At the r2SCAN meta-GGA level, Li$_8$Cu (I4/mmm, no. 139) (+2% (100) biaxial strain, out-of-plane dimension fixed) (remark: doubtful) shows a longest Cu–X distance (X = first-shell neighbor) of 2.861 Å. According to r2SCAN meta-GGA, TaW3Cu2 (Cmmm) (-1.5% uniaxial strain along [010]) has a longest Cu–X distance (X = first-shell neighbor) of 3.281 Å and a mean transverse normal strain of 0.471 %. At the r2SCAN meta-GGA level, Ag$_2$CuIn$_2$ (C2/m, no. 12) (+3% (010) biaxial strain) shows a longest Cu–X distance (X = first-shell neighbor) of 2.749 Å and a strain perpendicular to the (010) plane of -2.749 %. At the r2SCAN meta-GGA level, La$_2$CuO$_4$ (lanthanum cuprate) (Cmce, no. 64) shows a longest Cu–X distance (X = first-shell neighbor) of 1.911 Å. At the r2SCAN meta-GGA level, Cd$_5$Cu (Cmmm, no. 65) (under an applied pressure of 8 GPa) shows a longest Cu–X distance (X = first-shell neighbor) of 2.941 Å and a volumetric strain of -9.042 %. According to r2SCAN meta-GGA, lapieite (CuNiSbS$_3$) (-1% (001) biaxial strain) has a longest Cu–X distance (X = first-shell neighbor) of 2.276 Å and a strain perpendicular to the (001) plane of 0.799 %. According to r2SCAN meta-GGA, LiAgCu4Ga2S8 (Amm2) (at 10 GPa) has a longest Cu–X distance (X = first-shell neighbor) of 2.199 Å and a volumetric strain of -10.27 %. At the r2SCAN+D3(BJ) level, CuBi (Pmma, no. 51) (+1% (001) biaxial strain) shows a longest Cu–X distance (X = first-shell neighbor) of 3.208 Å and a strain perpendicular to the (001) plane of -0.729 %.